When Al₃LuO₆ (R3) (+1.6% uniaxial strain along [1-100], other dimensions held) is calculated with r2SCAN (remark: doubtful), the hole effective mass (harmonic mean over directions) is 2.501 m₀. We ran PBE on InSc3O6 (R3) (remark: doubtful) and found that its hole effective mass (harmonic mean over directions) is 2.586 m₀. When Na2SiO3 (Cmc21) (+1% biaxial strain in the (010) plane) is calculated with r²SCAN+D4 (remark: doubtful), the hole effective mass (harmonic mean over directions) is 3.304 m₀. When O₈Si₃Sn (C2) is calculated with PBE+rVV10L+U, the hole effective mass (harmonic mean over directions) is 3.760 m₀. When wurtzite MgTe (+1.5% biaxial strain in the (0001) plane, other dimensions held) is calculated with optB88-vdW, the hole effective mass (harmonic mean over directions) is 0.458 m₀, the energy relative to the unstrained structure is 3.906 meV per atom and the ⟨σ_∥⟩ (tension positive) is 1.163 GPa. We ran PBE on CaSrHf2O6 (P4/mmm) (remark: doubtful) and found that its hole effective mass (harmonic mean over directions) is 1.209 m₀. We ran r2SCAN on GeHfO₈SiZr (P1̄) and found that its hole effective mass (harmonic mean over directions) is 1.727 m₀. We ran PBE on Hf₂LaO₆Rb (P4/mmm) (remark: doubtful) and found that its hole effective mass (harmonic mean over directions) is 1.676 m₀. We ran PBEsol on MnSiN2 (Pna21) (-0.5% biaxial strain in the (010) plane) and found that its hole effective mass (harmonic mean over directions) is 1.185 m₀, its maximum site-projected spin moment is 3.898 μ_B, its energy relative to the unstrained structure is 0.611 meV per atom and its ⟨σ_∥⟩ (tension positive) is -1.746 GPa. We ran PBE on ZrSn3S8 (R-3m) (-3% uniaxial strain along [0001], other dimensions held) and found that its hole effective mass (harmonic mean over directions) is 0.466 m₀, its energy relative to the unstrained structure is 5.591 meV per atom and its σ (uniaxial, tension positive) is -2.374 GPa. When cubic GeI₃Rb is calculated with PBEsol (remark: doubtful: the gap is so narrow that the bands may be inverted), the hole effective mass (harmonic mean over directions) is 0.022 m₀. When Li₂O₆PTa (R3) is calculated with PW91, the hole effective mass (harmonic mean over directions) is 2.642 m₀. We ran LDA on O₆Pb₂TiZr (Pmm2) (-2.25% biaxial strain in the (100) plane) and found that its hole effective mass (harmonic mean over directions) is 0.657 m₀. When Hf3TiO8 (P4/mmm) is calculated with PBE (remark: doubtful), the hole effective mass (harmonic mean over directions) is 0.650 m₀. When O₃SiZn (C2/m) is calculated with PBE, the hole effective mass (harmonic mean over directions) is 1.453 m₀. We ran PBE on Au₂Br₃K (Cmcm) and found that its hole effective mass (harmonic mean over directions) is 0.895 m₀.